[DFT (PBE)] ordered ZnGeAs₀.₅P₁.₅ in C2, at 6 GPa: volume = 20 Å^3/atom
[DFT (PBE)] CeOTe in P3m1, -1.6% biaxial strain in the (11-20) plane: volume = 25 Å^3/atom